First-principles data

Q: What does HSE06+D3 give for HgGa2S4 (I-42m)?
A: The calculated least direct gap is 2.56 eV, the density is 5.15 g/cm³ and the energy above competing phases is 12 meV/atom.
Measurements on HgGa2S4 (I-4) find a density of 4.95 g/cm³ (direct experimental density, not x-ray). Measurements on HgGa2S4 (thiogallate, I-4) find a smallest direct gap of 2.84 eV (300 K, optical).

Task: estimate the DFT-HSE06 result for ZnBeS2 (R3m).
Answer: calculated least direct gap 4.53 eV

Q: What does DFT-r2SCAN give for MgSiF6 (R-3, #148)?
A: The calculated least direct gap is 8.96 eV.

Task: estimate the DFT-r2SCAN result for Li2(OH)I (Pnma).
Answer: calculated least direct gap 5.01 eV

Q: What does DFT-HSE06 give for NaInBr2 (R-3m, #166)?
A: The calculated least direct gap is 3.29 eV.

Q: What does DFT-HSE06 give for HfGeO4 (I4_1/amd, #141)?
A: The calculated least direct gap is 6.19 eV.

Q: What does DFT-HSE06 give for wurtzite MgTe (P63mc)?
A: The calculated least direct gap is 3.31 eV and the calculated band gap with spin-orbit coupling is 3.03 eV.
When it is measured, the band gap is 3.49 eV (β, wurtzite, direct).

Q: What does DFT-HSE06 give for LiTlCl4 (P21/c)?
A: The calculated least direct gap is 3.00 eV.